Computed values

gaseous Co(acac)(cod) (acac: acetylacetonato, cod: 1,5-cyclooctadiene) was studied in ωB97M-V//PBE0-D3(BJ) (remark: a ground state's spin is unsure), where its spin multiplicity 2S+1 of the electronic ground state equals 3.